First-principles data

transition-state theory on optB88-vdW//r2SCAN+rVV10 gives tetrakis(ethylmethylamido)hafnium adsorbed on a full inhibitor layer of butylphosphonic acid (bound by BuPO3H2 + OH* → PC4H10O3* + H2O; 3.4 per nm²), less one molecule per cell, on amorphous SiO2 with 4.1 OH per nm² (1.45 nm² cell) (remark: not checked against measurements; one patch of a glass that a learned potential made; the slab has a lower form; with estimated vibrations) a Arrhenius activation energy of molecular desorption (250 °C) of 2.01 eV, a log10 of the rate constant of molecular desorption in s⁻¹ (150 °C) of 0.9, a log10 of the rate constant of molecular desorption in s⁻¹ (250 °C) of 5.5 and a log10 of the rate constant of molecular desorption in s⁻¹ (350 °C) of 8.6. rev-vdW-DF2 predicts that SiH* dissociation to H* and Si* on the Mo(321) surface (remark: not checked against measurements) has a reaction energy (each species adsorbed separately) of -0.68 eV. r2SCAN on r2SCAN+rVV10 geometries gives a surface Si atom (bonded to 3 N, and to S of the adsorbate; 1.4 Å below the adsorbate-free surface's top heavy atom) beside reacted atomic S (turned into H2NS (with NH2 from the slab, on Si)) on β-Si3N4(0001) surface with 6.0 NH2 and 6.0 NH groups per nm² (adsorbed at a surface density of 0.67 × 10¹⁴ per cm²) (remark: other products may be lower) a Bader charge of Si (ground state) of 2.98 e and a Bader charge of Si (with the core hole, counting its charge) of 2.62 e. r2SCAN gives Y on Al's site paired with interstitial Al in Al3Y (P63/mmc) (lowest such form found) a relaxation volume (96-site supercell) of 39.4 Å³.